DFT results

formula	system	functional	remark	avg. Mo 3d ΔBE (initial state, vs. electrode-interior avg.) [eV]	lowest molybdenum 3d core-level binding-energy shift (initial state) from the average over the interior of the electrode [eV]	highest Mo 3d binding energy shift in the initial-state approximation, relative to the average binding energy in the electrode interior [eV]
Mo(110)/a-SiO₂/Mo(110) stack with 1.8 extra O atoms per nm²	model's 48 Mo atoms bonded to 14 Mo in the electrode in a stack	PBEsol on r²SCAN geometries	atoms' shifts narrowly missed their lab check; one small model of the interface; the stack has a lower, rebuilt form	-0.01	-0.10	0.06